Computed values

Q: What does RPBE//r2SCAN+rVV10 give for the etch step (*Si)2(*SiF)SiF → the surface without it + SiF2(g) (SiF2 leaving, with its neighbour's F; once the site has reacted with 1 F2) on bare Si(100), with buckled dimers (p(2×2)) (1.18 nm² cell) (remark: r2SCAN+rVV10 missed its lab check on desorption; for the first to leave a perfect terrace; its electronic state is in doubt; other bonds change too)?
A: The desorption energy of the gaseous product is 0.95 eV.

Task: estimate the RPBE//r2SCAN+rVV10 result for the ligand transfer F* + Si(CH3)3(NMe2) → NMe2* + SiF(CH3)3, which hands NMe2 to a top Zn atom (originally bonded to 4 F and 1 O) on surface-fluorinated wurtzite ZnO(101̄0), θ(F) = 11.9 nm⁻² (lateral cell area of 1.34 nm²) (remark: not checked against measurements; includes a rearrangement after desorption; its electronic state is in doubt; the path was followed in a higher electronic state; the surface is metastable, as it has a lower form).
Answer: desorption energy of the gaseous product -1.48 eV

Q: What does r2SCAN+rVV10 give for the etch step (*O)3Si(CH3) + HF(g) + HF(g) → (*O)2SiF(CH3) + *OH + HF(g) (HF breaking the Si-O back bond, with a second HF as the proton's relay) on amorphous SiO2 with 4.1 Si-CH3 per nm² (at the Si that starts bonded to O at 1.62, O at 1.64, O at 1.67 and C at 1.85 Å, whose 1.62 Å bond breaks, 1.45 nm² cell) (remark: not checked against measurements; a better way to the gas may need less; may include the release of crowding strain; one patch of a glass that a learned potential made; one site of one small amorphous model)?
A: The desorption energy of the gaseous product is 0.40 eV.

Task: estimate the r2SCAN+rVV10 result for the etch step *OH + *OH → *O + H2O(g) (H2O forming from OH and a neighbouring OH; once the site has reacted with 2 HCl) on adsorbate-free, SrO-terminated (001) slab of tetragonal SrTiO₃ (lateral cell area of 1.21 nm²) (remark: not checked against measurements; the product is barely a minimum).
Answer: desorption energy of the gaseous product 1.11 eV

Q: What does rev-vdW-DF2//r2SCAN+rVV10 give for the etch step *Ga + *NH2 + HF(g) → *Ga-F + NH3(g) (HF turning NH2 into NH3) on GaN(0001), with NH2 on three in four of the top Ga atoms and NH3 on the rest (1.05 nm² cell) (remark: not checked against measurements; includes a rearrangement after desorption; the polar slab has an unscreened field)?
A: The desorption energy of the gaseous product is -1.31 eV.

Task: estimate the HSE06-D3(BJ)//r2SCAN+rVV10 result for the reaction N-H* + Ta(NMe2)5 → N-Ta(NMe2)4* + HNMe2 (first ligand exchange) on β-Si₃N₄(0001) with 6.0 surface NH₂ and 6.0 surface NH species per square nanometre (1.50 nm² slab cell) (remark: not checked against measurements; includes a rearrangement after desorption).
Answer: desorption energy of the gaseous product -0.73 eV

Task: estimate the HSE06-D3(BJ)//r2SCAN+rVV10 with a ωB97M-V cluster correction result for the etch step (*Ge)(*GeH)(*Si)Si(OH) + HF(g) + HF(g) → (*Ge)(*GeH)SiF(OH) + *SiH + HF(g) (HF breaking the Si-Si back bond, with a second HF as the proton's relay) on Si₀.₅Ge₀.₅(100) surface with OH on the Si atom and H on the Ge atom of every dimer, on alternating sides of the dimer row (initial coordination shell of Si: O at 1.66 Å, Si at 2.36 Å, two Ge at 2.40 and 2.47 Å, rupture of the 2.36 Å bond, supercell area 1.22 nm²) (remark: not checked against measurements; a better way to the gas may need less; one random arrangement of the alloy).
Answer: desorption energy of the gaseous product 0.45 eV

Task: estimate the rev-vdW-DF2//r2SCAN+rVV10 result for the etch step *Hf + *NH2 + HCl(g) → *Hf-Cl + NH3(g) (HCl turning NH2 into NH3) on aminated monoclinic HfO₂(001), with 3.8 bridging NH₂ and 3.8 bridging OH per nm² (lateral cell area of 1.06 nm²) (remark: not checked against measurements; a better way to the gas may need less; the surface is metastable, as it has a lower form).
Answer: desorption energy of the gaseous product 1.06 eV

Q: What does RPBE//r2SCAN+rVV10 give for the ligand transfer F* + SiHCl(CH3)2 → Cl* + SiHF(CH3)2, which hands Cl to a top Ga atom (originally bonded to 3 F and 2 O) on fluorinated β-Ga₂O₃(010) with 11.6 F/nm² (lateral cell area of 1.37 nm²) (remark: not checked against measurements; includes a rearrangement after desorption; the ligand ends on another atom; the surface is metastable, as it has a lower form)?
A: The desorption energy of the gaseous product is -1.54 eV.

Task: estimate the RPBE//r2SCAN+rVV10 result for the etch step *WCl4 + *Cl → WCl5(g) (the W is an adatom, and takes Cl from the terrace) on W(110) with a terrace Cl coverage of 0.9 nm⁻² (lateral cell area of 1.13 nm²) (remark: not checked against measurements; its electronic state is in doubt; the open-shell product is less sure).
Answer: desorption energy of the gaseous product (from its lowest adsorbed form found) 3.55 eV

Q: What does RPBE//r2SCAN+rVV10 give for the etch step *AlI2 + *I → AlI3(g) (the Al is an adatom, and takes I from the terrace) on Al(111) with 3.6 I per nm² on its terrace (1.10 nm² cell) (remark: not checked against measurements)?
A: The desorption energy of the gaseous product is 0.21 eV.

Task: estimate the rev-vdW-DF2//r2SCAN+rVV10 result for the etch step *MoOCl3 + *Cl → MoOCl4(g) (the Mo is an adatom, and takes Cl from the terrace) on Mo(110) with a terrace Cl coverage of 3.6 nm⁻² (lateral cell area of 1.12 nm²) (remark: not checked against measurements).
Answer: desorption energy of the gaseous product (from its lowest adsorbed form found) 6.03 eV

Task: estimate the HSE06-D3(BJ)//r2SCAN+rVV10 result for the reaction GeH4(g) + Cl* → H* + GeH3Cl(g) (exchange with a surface group; the two bonds swap partners) at a surface Si atom on Cl-covered Si(001)-(2×1) whose reaction site has one P atom directly underneath (2.36 nm² slab cell) (remark: not checked against measurements; includes a rearrangement after desorption; its electronic state is in doubt).
Answer: desorption energy of the gaseous product -0.02 eV

Task: estimate the ωB97M-V//r2SCAN+rVV10 result for the etch step *OH + *OH → *O + H2O(g) (H2O forming from OH and a neighbouring OH; once the site has reacted with 2 HBr) on bare monoclinic ZrO2(-111) (1.33 nm² cell) (remark: not checked against measurements; a better way to the gas may need less).
Answer: desorption energy of the gaseous product 1.82 eV